First-principles data

Within LDA, a neutral vacancy on the boron sublattice (site 2 of 5) in InB5P3As3 [No. 8] (36 atoms per supercell) is found to have a density of states within about 0.4 eV of the Fermi energy of 0.102 states/eV per atom.
Within r2SCAN+rVV10, a neutral Fe-on-Al antisite in Fe4CoAl [P4/mmm] (24-atom cell) is found to have a density of states within about 0.4 eV of the Fermi energy of 0.561 states/eV per atom, a degree of spin polarisation around E_F of -44.99 %, a total spin magnetic moment of the cell of 51.57 μ_B and a max. atomic spin moment m_s of 2.922 μ_B.
In2TiFCl4 [P4/mmm] was studied in PBEsol, where its density of states within about 0.4 eV of the Fermi energy equals 0.379 states/eV per atom, its degree of spin polarisation around E_F equals 97.78 % and its max. atomic spin moment m_s equals 0.873 μ_B.
Indium incorporated on the copper sublattice (site 1 of 2) in Cu2ZnSnO4 [No. 25] (on 1 of 8 sublattice sites) was studied in r2SCAN+D3(BJ) (remark: doubtful: the cells may differ in a second way, such as a distortion that only some of them made, so their differences needn't come from the stated change), where its density of states within about 0.4 eV of the Fermi energy equals 0.162 states/eV per atom.
Within HISS, TiRu3P2 [No. 26] is found to have a density of states within about 0.4 eV of the Fermi energy of 0.129 states/eV per atom.
Strontium incorporated on the barium sublattice in Ba2AuSb [No. 123] (25% Sr doping) was studied in r2SCAN-L, where its density of states within about 0.4 eV of the Fermi energy equals 0.351 states/eV per atom.
Ir4Ni [No. 87] was studied in vdW-DF-cx, where its density of states within about 0.4 eV of the Fermi energy equals 1.189 states/eV per atom.
A neutral N interstitial in Ta8W [I4/mmm] (27-atom cell) was studied in optPBE-vdW, where its density of states within about 0.4 eV of the Fermi energy equals 1.032 states/eV per atom.
Within PBEsol, gold incorporated on the silver sublattice in K3Ag2F7 [No. 68] (on 1 of 4 sublattice sites) (remark: doubtful: the average over energy may be far from the value at the Fermi level itself, and can even change the other way) is found to have a density of states within about 0.4 eV of the Fermi energy of 0.237 states/eV per atom.
BaMnAl3 [No. 221] was studied in PBEsol, where its density of states within about 0.4 eV of the Fermi energy equals 0.448 states/eV per atom.
Within PBEsol, a neutral Zr vacancy in Zr2Ru3PdSi3 [Amm2] (36-atom cell) is found to have a density of states within about 0.4 eV of the Fermi energy of 0.568 states/eV per atom.
Within PBEsol, arsenic incorporated on the oxygen sublattice in cubic BaMoO3 (on 1 of 24 sublattice sites) is found to have a density of states within about 0.4 eV of the Fermi energy of 0.373 states/eV per atom.
The neutral zinc self-interstitial in ordered CaMg0.5Zn1.5 [No. 166] (24 atoms per supercell) was studied in r2SCAN, where its density of states within about 0.4 eV of the Fermi energy equals 0.478 states/eV per atom.
Within AM05, Ta3NbW2Ru2 [Pmm2] is found to have a density of states within about 0.4 eV of the Fermi energy of 0.574 states/eV per atom.
Within PBEsol, CuAu11Si2 [No. 8] (large pair separation) is found to have a density of states within about 0.4 eV of the Fermi energy of 0.314 states/eV per atom and a pair association energy (negative favors association) of 0.088 eV.
Within HSE03, Ba3Zn4Ga2 [No. 12] is found to have a density of states within about 0.4 eV of the Fermi energy of 0.677 states/eV per atom.